Simulation summary

r²SCAN+rVV10 gives the reaction H2(g) → H* + H* (dissociative adsorption) at the two atoms of one dimer (bare As and bare As) on clean GaAs(001)-β2(2×4) (the dimer is a top one, 2.55 nm² cell) a H-As distance at the transition state (a bond that the reaction forms, shorter of two) of 1.66 Å, a H-As distance at the transition state (a bond that the reaction forms, longer of two) of 1.72 Å, a H-H distance at the transition state (a bond that the reaction breaks) of 1.25 Å and a lower bound on the transition state's imaginary frequency of 1400 cm-1.